We ran PBEsol on HSE06 geometries on Cu_i–Ca_Al in α-aluminium oxide (space group R-3c) (charge +2, spin 1, about C1 symmetry, nucleus: Cu with 6 O at 1.87 to 1.92 Å and 1 Al at 2.27 Å, part of the defect and with the most spin) (remark: transition-metal guests' couplings missed their lab check; much of the isotropic part may be the PAW potential's error; the orbital term is left out, and may be large) and found that its isotropic hyperfine coupling constant a_iso for ⁶³Cu is -171 MHz.